{"compound": "stannite Cu2HgSnSe4", "space_group": "I-42m", "method": "r2SCAN", "mass density [g/cm³]": 6.41, "energy above the convex hull of competing phases [meV per atom]": -1, "cohesive energy of the solid [eV per atom]": 3.04, "total density of states (TDOS) at EF [per eV per atom]": 0.01, "lab value": "density = 6.531 g/cm³ (stannite, 300 K, X-ray)"}